First-principles data

* baddeleyite-type HfO2, Vac(O)-Vac(O), charge -3, spin 1/2, on the O site with 4 Hf at a mean 2.20 Å and the O site with 4 Hf at a mean 2.20 Å, about Ci symmetry, nucleus: Hf with 5 O at 2.09 to 2.38 Å, 3.17 Å from the atom with the most spin, mean of 2 alike: DD-PBE0 on HSE06 geometries (remark: hardly checked against measurements for such a metal; the orbital term is left out, and may be large; the isotropic part lacks core polarization) Hf-177 isotropic HFCC 51.3 MHz, ¹⁷⁷Hf anisotropic hyperfine parameter b (A∥ = a + 2b) -4.33 MHz